| formula | space group | system | functional | remark | result |
|---|---|---|---|---|---|
| zincblende GaSb | F4̄3m, cubic | vanadium atom occupying a gallium lattice site, net spin 2 μB at charge 0 and 3 μB at charge -1 | DD-r2SCAN + one-dimensional multiphonon theory with HSE06 coupling | such values missed their lab check badly, and real capture can be far faster | direct multiphonon-emission cross section for conduction-band electron capture at 300 K, q = 0 8.4e-16 cm² |
| a-In–Ga–Zn–O with cation ratio In:Ga:Zn = 4:1:1 | - | Zn atom (bonded to 4 O; 2.31 Å from the defect) at an O vacancy holding two H (charge +2; as one H on metal and a hydroxyl; the missing O was bonded to 3 In and 1 Zn; nearest metals In at 2.1 Å, In at 2.3 Å, Zn at 2.3 Å, In at 2.6 Å and Ga at 3.3 Å) | DFT-r2SCAN | not checked against measurements; a learned potential made the glass; without the cell's charged background, about 0.2 eV higher per unit of positive charge; with the core hole its sign may differ | Zn 1s binding energy shift in the initial-state approximation, relative to the Zn mean in the pristine film 1.02 eV; initial-state Zn 1s core-level shift (CLS) from the same atom's binding energy in the pristine structure 1.33 eV |
| [Ge(OH)₆]2- + C₇H₆O₃ = [Ge(C₇H₄O₃)(OH)₄]2- + 2 H₂O (aqueous) | - | ligand, in any protonation state: salicylate | ωB97M-V/SMD//B3LYP-D4 with 12 explicit outer waters | not checked against measurements, and ωB97M-V/SMD's mean absolute error on binding constants is 2.5 log units | log10 equilibrium constant (25 °C) 12.5; standard-state reaction Gibbs free energy (25 °C) -71.5 kJ/mol |
| zinc-blende GaAs | F-43m | Au on Ga's site, charge -2, atom: As with 3 Ga at 2.41 Å and 1 Au at 2.48 Å, 2.5 Å from the defect | HSE06 ΔSCF on r2SCAN geometries | such values missed their lab check; one k-point can split like atoms by about 0.3 eV | As 3d core-level binding energy shift from the defect-free crystal -0.91 eV |
| ordered Hf₀.₅Zr₀.₅O₂ | Pc, monoclinic | Sc_Hf-Ta_Hf, polar orthorhombic phase, Hf and Zr in alternate (001) planes, charge -1, spin 1/2, about C1 symmetry, nucleus: Hf with 7 O at 2.04 to 2.27 Å, 3.79 Å from the atom with the most spin | DFT-HSE06 | hardly checked against measurements for such a metal; the isotropic part lacks core polarization | isotropic hyperfine coupling constant of ¹⁷⁷Hf 2.19 MHz; axial part (A∥ − A_iso)/2 of the ¹⁷⁷Hf hyperfine tensor 0.34 MHz |
| cubic GaP | - | Li_Ga, net spin 1 μB at charge -1 and 0 μB at charge -2 | DFT-HSE06 | from an extrapolated curve; such values missed their lab check | relaxation energy in charge state -1, from the equilibrium geometry of charge state -2 0.14 eV; S (q = -1, from the q = -2 geometry) 7.8 |
| bare β-Ga2O3(010) | - | ligand transfer O* + TiF4 → O-TiF3* + F*, which hands F to a top Ga atom (originally bonded to 3 O), 1.37 nm² cell | ωB97M-V//r2SCAN+rVV10 | not checked against measurements; a higher saddle may lie on the way; the saddle may be that of another motion; the surface is metastable, as it has a lower form | reaction barrier with respect to the adsorbed reactant 0.02 eV; transition-state energy relative to the separated reactants -3.07 eV; backward reaction barrier 0.08 eV |
| Zr(N(CH3)2)4 adsorbed on Al-terminated D023-ZrAl3(110) | - | - | rev-vdW-DF2 | - | nearest surface Al distance from adsorbate Zr 3.18 Å; shortest adsorbate-surface Zr-Zr bond length 3.40 Å; nearest surface Al distance from adsorbate N 1.96 Å; longest Zr-N bond length in the adsorbate 2.48 Å; longest C-N bond length in the adsorbate 1.48 Å |
| one V atom on free-standing monolayer 1H-MoTe2 with one Te vacancy in the upper face | - | - | rev-vdW-DF2 on r2SCAN+rVV10 geometries | the same calculation in r2SCAN+rVV10 missed its lab check; the top is a crossing of two electronic states | energy at the top of the pass-through barrier, relative to the atom far from the sheet -1.57 eV; energy difference between the penetration transition state and an adatom on the pristine sheet, positive if the transition state is higher 0.45 eV |
| TiAl₃ | I4/mmm, tetragonal | migration of the sulfur interstitial, at the highest saddle for diffusion in three dimensions, S next to 4 Al and 1 Ti, host Al displaced off the lattice sites | DFT-r2SCAN | - | lowest of the three local vibrational mode energies of S (host atoms fixed) 23 meV; intermediate ħω of the three localized S modes in a rigid host lattice 32 meV; vibrational quantum hν of S in a rigid host (stiffest of three modes) 54 meV |
| a-In–Ga–Zn–O with cation ratio In:Ga:Zn = 3:2:1 | - | O atom (of a hydroxyl; neighbours Ga at 1.87 Å (which has 4 O), In at 2.18 Å (6 O); H at 1.028 Å; 1.03 Å from the defect) at interstitial H (charge +1; as a hydroxyl; nearest metals Ga at 2.3 Å, Zn at 2.5 Å, Ga at 2.7 Å, In at 2.7 Å and Ga at 3.0 Å) | DFT-r2SCAN | such values missed their lab check; a learned potential made the glass | nuclear quadrupole coupling constant C_Q of ¹⁷O 4.95 MHz; asymmetry parameter η of the electric field gradient tensor 0.28 |
| NH₂/H-terminated AlN(101̄0) (one NH₂ on each surface Al, one H on each surface N) | - | band of the scissor of NH2 bonded to Hf (mixed with the scissor of NH2 bonded to Al; 3 modes per cell) at the reacting site before the step N-H* + N-Hf(NH2)3* → (N)2Hf(NH2)2* + NH3 (earlier: HfCl4 binds at N-H and loses Cl as HCl, then NH3 replaces the grafted group's Cl with NH2, releasing HCl (three times)), 0.9 nm² cell | DFT-PBEsol | another conformer than in r2SCAN+rVV10 | intensity-weighted mean harmonic frequency 1471 1/cm |